{"compound": "hydrogen-passivated silicon (001) surface with 2×1 periodicity", "system": "reaction PH3(g) + H* → PH2* + H2(g) (exchange with a surface group; the two bonds swap partners) at a surface Si atom, cell cross-section 2.36 nm² parallel to the surface", "method": "transition-state theory on ωB97M-V//r²SCAN+rVV10 with a CCSD(T) cluster correction", "remark": "not checked against measurements", "log10 of the rate of crossing the barrier in s⁻¹ (from the gas at 1 Torr, per free site, 400 °C)": -14.3, "log10 of the rate of crossing the barrier in s⁻¹ (from the gas at 1 Torr, per free site, 600 °C)": -10.3, "log10 of the rate of crossing the barrier in s⁻¹ (from the gas at 1 Torr, per free site, 800 °C)": -7.7, "log10 of the rate of crossing the barrier in s⁻¹ (from the gas at 1 Torr, per free site, 1000 °C)": -5.9, "log10 of the rate constant of crossing the barrier in s⁻¹ (from the adsorbed state, 400 °C)": -6.6, "log10 of the rate constant of crossing the barrier in s⁻¹ (from the adsorbed state, 600 °C)": -2.3}
{"compound": "α-cristobalite SiO2(101) with 4.9 single silanols per nm²", "system": "reaction O-SiCl3* + H → O-SiCl2* + HCl (ligand's removal by a hydrogen atom; following O-H* + SiCl4 → O-SiCl3* + HCl; the grafted Si is bonded to one O of the surface), 1.63 nm² cell", "method": "transition-state theory on ωB97M-V//r²SCAN+rVV10", "remark": "not checked against measurements", "log10 of the rate of crossing the barrier in s⁻¹ (from the gas at 1 Torr, per free site, 100 °C)": -6.8, "log10 of the rate of crossing the barrier in s⁻¹ (from the gas at 1 Torr, per free site, 200 °C)": -4.2, "log10 of the rate of crossing the barrier in s⁻¹ (from the gas at 1 Torr, per free site, 300 °C)": -2.5, "log10 of the rate of crossing the barrier in s⁻¹ (from the gas at 1 Torr, per free site, 400 °C)": -1.3}